Computed values

V3Ru2Ga2 (R-3m), (10-11) surface, 10.7 Å film
functional: DFT-PBEsol
surface energy: 2.92 J/m2